Computed values

formula; symmetry; case; method; remark; work function [eV]
SnGeO₄; -; (010) slab, about 7 Å thick (on the ordered crystal's own axes), with S for the outermost O; GGA-PBEsol; -; 5.62
Sb₂Te₃; -; bromine-on-tellurium substitution (BrTe) (6-fold site) in a sheet, 8.33% Br; HSE; -; 4.21
Ni₂GeSi; No. 11; (010) face, 3.4 Å film; RPBE; -; 4.36
TaSSe; No. 186; free-standing 2D crystal, 1 layer; PBE+D3(BJ); doubtful; 5.69
hexagonal RhB; -; (101̄0) face, 11.6 Å film; r²SCAN; -; 4.39
Nb4Te3SSe4; -; sheet; GGA-PBE; doubtful; 4.94
NiZnSn₂; -; (101̄0) slab, about 7 Å thick; GGA-PBEsol; -; 4.26
ZrPtSi₂; No. 31; (100) face, 6.1 Å film; LDA; -; 4.51